| Crystal | Space group | System | Functional | Remark | Result |
|---|---|---|---|---|---|
| gallium nitride | - | complex of Ca on the Ga site and Ca on the Ga site, charge -1, spin 1/2, about Cs symmetry | PBEsol on HSE06 geometries | - | total calcium spin population 0.04 electrons; total gallium spin population 0.00 electrons; total nitrogen spin population 0.95 electrons |
| monoclinic ZrO2 | P21/c | Ca on Zr's site, charge -1, spin 1/2, about C1 symmetry | r²SCAN on HSE06 geometries | this charge is never the stable one | total calcium spin population 0.00 electrons; total oxygen spin population 1.04 electrons; total zirconium spin population -0.04 electrons |